Crystal	Symmetry	Theory	Result
MgNi5Sb	P4/mmm	r2SCAN meta-GGA	avg. Bader vol. (Mg) 4.8 Å3; avg. Bader vol. (Ni) 13.7 Å3; avg. Bader vol. (Sb) 19.9 Å3
Ag1 Co1 La3	Pnma	r2SCAN meta-GGA	orbital-resolved DOS at EF for La 5d (eV⁻¹ per La atom) 0.86; orbital-resolved DOS at EF for La 4f (eV⁻¹ per La atom) 0.083; orbital-resolved DOS at EF for Co 3d (eV⁻¹ per Co atom) 0.34; orbital-resolved DOS at EF for Ag 4d (eV⁻¹ per Ag atom) 0.039
Cm2SiO4(CO3)	P-1	r2SCAN meta-GGA	electron effective mass m* along a direction tilted 16° from the reciprocal axis a* 43 m0
Hg1 La1 Rb1 Se3	Cmcm	r2SCAN+rVV10	modulus of the lanthanum nuclear quadrupole coupling e²Qq/h 23.6 MHz; highest NQR transition frequency for La 4.91 MHz
Ge2 Sc3 Zn4	P6̄2m	r2SCAN meta-GGA	compression modulus 98 GPa
Al1 Cu5 Pd4	P1̄	r2SCAN meta-GGA	orbital-resolved DOS at EF for Pd 4d (eV⁻¹ per Pd atom) 0.17; orbital-resolved DOS at EF for Cu 3d (eV⁻¹ per Cu atom) 0.11; orbital-resolved DOS at EF for Al 3p (eV⁻¹ per Al atom) 0.34
Mg1 Ta1 Zn2	P4/mmm	r2SCAN meta-GGA	compression modulus 103 GPa
Ag1 Al1 Sc2	Fm3̄m	r2SCAN meta-GGA	interband imaginary permittivity ε″ at 3 eV 9.5; interband imaginary permittivity ε″ at 5 eV 6.2
O2 Pd1 Ra1	Cmcm	r2SCAN meta-GGA	average volume per atom 18.6 Å³ per atom
Ge1 Pt2	Pnma	r2SCAN meta-GGA	average QTAIM charge of Pt -0.39 e; average QTAIM charge of Ge 0.77 e
Br8 Cs1 Fe2 Rb1	P1̄	r2SCAN+U+rVV10	total magnetic moment per atom 0.00 Bohr magnetons per atom
Cu2 Ga3 Zr2	Cmcm	r2SCAN meta-GGA	unscreened Drude plasma energy 2.84 eV; lowest bare plasma energy over all polarisations 2.19 eV; lowest plasmon excitation energy 15.59 eV; αs (opaque sample) 45 %; visible light transmission (VLT) through a 10 nm film 25 %; energy width ΔE of the hyperbolic window 0.00 eV
O1 Zn1 Zr6	P1̄	r2SCAN meta-GGA	400–700 nm absorption cross section per volume of a sphere in water in the small-particle limit 13 μm²/μm³; 700–1350 nm absorption cross section per volume of a sphere in water in the small-particle limit 4.4 μm²/μm³
Ag2 La1 Y3	P4/mmm	r2SCAN meta-GGA	minimum Y–Ag interatomic distance 3.12 Å; dNN(La–La) 3.63 Å
B4 Co2 Sc1	Immm	r2SCAN meta-GGA	400–700 nm absorption cross section per volume of a sphere in water in the small-particle limit 14 μm²/μm³; 700–1350 nm absorption cross section per volume of a sphere in water in the small-particle limit 5.1 μm²/μm³
Au6 Cu1 Mg5	Immm	r2SCAN meta-GGA	R at λ = 450 nm 80 %; R at λ = 550 nm 84 %; R at λ = 633 nm 83 %; R at λ = 650 nm 82 %